- Sn3HgSTe3 in R3m: HSEsol computed energy gap 0.00 eV